DFT results

| Formula | Symmetry | Theory | Transverse acoustic velocity v$_T$ in polycrystalline form [km/s] | Debye temperature Θ$_D$ from the average sound velocity [K] |
|---|---|---|---|---|
| Ca$_2$Nb$_2$O$_7$ (calcium pyroniobate) | Cmc2$_1$ | PBEsol | 3.579 | 506.8 |
| Ag2SSeSnTe | No. 9 | SevenNet-0+D3(BJ) (machine-learned potential) | 0.930 | 103.9 |
| Ga6AlN7 | R3m | PBEsol | 4.327 | 639.2 |
| SrPbHf$_2$O$_6$ | Imm2 | PBEsol | 2.976 | 413.7 |
| Y4Zr2C5N | Cm | PET-OMat-S (machine-learned potential) | 3.956 | 531.6 |
| CoIrNi$_2$Cu$_8$ | I4/mmm | SevenNet-l3i5 (machine-learned potential) | 2.298 | 337.8 |
| MgPb$_4$Te$_4$Se | C2/m | PBEsol | 1.796 | 189.9 |
| Cd$_2$BeSeTe$_2$ | Imm2 | PBEsol | 1.830 | 201.8 |
| Mg2ZnSn3O6 | Fmm2 | MACE-MPA-0 (machine-learned potential) | 2.303 | 299.4 |
| YCo3NiSn | P2/m | PET-OMat-S (machine-learned potential) | 2.664 | 355.6 |
| MgZnCd$_2$S$_2$Se$_2$ | Pm | SevenNet-0+D3(BJ) (machine-learned potential) | 1.842 | 212.7 |
| Ge$_3$C | R3m | PBEsol | 2.964 | 381.2 |
| La$_6$Al$_3$GaGe$_2$ | C2 | PET-MAD-S 1.6 (machine-learned potential) | 2.020 | 221.4 |
| SrZnCdF6 | P312 | WC | 2.193 | 295.4 |
| CaTlInBrCl$_3$ | Cm | PET-OMAD-S (machine-learned potential) | 1.257 | 132.8 |
| CuGaTeS | Cc | LDA | 2.462 | 293.4 |
| Fe$_6$SnGe | P4/mmm | PBEsol | 2.726 | 395.4 |
| CdSnGeZnO$_4$ | Pm | LDA | 2.321 | 322.7 |
| Mg$_3$HgZn$_2$S$_2$Se$_4$ | P1 | PBEsol | 2.053 | 238.2 |
| La$_2$YRh$_3$C$_6$ | C2 | SevenNet-l3i5 (machine-learned potential) | 2.673 | 364.5 |
| Pt$_4$Pd$_5$Au$_3$ | Cm | PET-OMAD-S (machine-learned potential) | 1.632 | 221.6 |
| Al2BP2As | I-4m2 | PBEsol | 4.144 | 524.0 |
| V3Mn6AlGa2 | Immm | SevenNet-0 (machine-learned potential) | 2.252 | 328.4 |
| KNaIn2I3Br | Pm | PET-OMAD-S (machine-learned potential) | 1.196 | 118.9 |